| crystal | space group | system | method | ionization potential [eV] |
|---|---|---|---|---|
| Ba4TeSe2S | Imma, orthorhombic | (001) surface plane, outermost layer Ba2SeS, subsurface Ba2TeSe, from the bulk band edges | r2SCAN+rVV10 | 4.2 |
| NbO2 | I41/a | (100) surface, ending in 2 O over Nb, from the bulk band edges | r2SCAN | 5.2 |
| PtAsP | P213, cubic | (210) surface plane, outermost layer P, subsurface P and 2 Pt, from the bulk band edges | HSE06 | 5.5 |
| ZnMn3O7 | R-3, rhombohedral | (10-14) surface plane, outermost layer O, subsurface O and Mn, from the bulk band edges | HSE06 | 8.9 |
| Ge3O4 | P42/mbc, tetragonal | (100) surface plane, outermost layer Ge (out of GeO2), subsurface 2 O (out of GeO2) and Ge, from the bulk band edges | r2SCAN | 5.0 |
| K3GeO3(NH2) | P-1, triclinic | (011) surface plane, outermost layer H, subsurface K, from the bulk band edges | HSE06 | 4.6 |
| α-HgI2 | P42/nmc | (114) surface, ending in I over Hg, from the bulk band edges | r2SCAN+rVV10 | 6.5 |
| krauskopfite (BaSi2O4(OH)2·2H2O) | - | (010) surface plane, outermost layer H (out of O2H), subsurface H, OH, O, H, SiOH, 2 O (out of O2H) and BaO, from the bulk band edges | r2SCAN | 6.8 |
| kyawthuite (bismuth antimonate) | - | (301) surface plane, outermost layer BiSbO4, subsurface BiSbO4, from the bulk band edges | r2SCAN | 7.9 |
| Ag3InGa2Se6 | I-4, tetragonal | (110) surface plane, outermost layer Se, subsurface Ag3Ga3Se4, from the bulk band edges | HSE06 | 6.0 |
| Ag2BeSiSe4 | I-4, tetragonal | (110) surface plane, outermost layer half a layer of AgBe, subsurface Se, from the bulk band edges | HSE06 | 6.1 |
| La2CuScTe5 | Cmc21 | (010) surface, ending in Te over ScTe, from the bulk band edges | HSE06 | 5.0 |
| C10H8O6Zn | C2/c, monoclinic | (010) surface plane, outermost layer 2 H, subsurface 2 O, from the bulk band edges | HSE06 | 6.5 |
| Hf2ZrN4 | Cmcm, orthorhombic | (001) surface plane, outermost layer half a layer of ZrN, subsurface N, from the bulk band edges | r2SCAN | 5.1 |
| silver aluminate | Pna21, orthorhombic | (010) surface plane, outermost layer O, subsurface AgAl, from the bulk band edges | r2SCAN | 6.4 |
| FeB2O4 | P-1, triclinic | (010) surface plane, outermost layer O, subsurface B, from the bulk band edges | r2SCAN+U | 6.3 |